HfZrO4 (Pc), W on Hf's site next to Y on Hf's site, polar orthorhombic phase, Hf and Zr in alternate (001) planes, charge -1, spin 1, about C1 symmetry, nucleus: W with 7 O at 2.03 to 2.29 Å, part of the defect and with the most spin by DD-PBE0 on HSE06 geometries (remark: transition-metal guests' couplings missed their lab check; much of the isotropic part may be the PAW potential's error; the PAW potential made test molecules' isotropic parts too large; the orbital term is left out, and may be large; the isotropic part lacks core polarization) → isotropic ¹⁸³W hyperfine coupling a -195 MHz